Within Boltzmann equation in the hybrid HSE06, Ca6TeS5 [C2/m, monoclinic] is found to have a ratio of the best direction's lattice thermal conductivity to the worst's at 300 K by the Boltzmann equation in HSE06 of 1.16, a lattice thermal conductivity in its worst direction at 300 K by the Boltzmann equation in HSE06 of 4.38 W/(m K), a mean width of the phonons, as a share of their frequency, at 300 K by the Boltzmann equation in HSE06 of 1.24 % and a mean lattice thermal conductivity in HSE06 at 300 K of 4.62 W/(m K).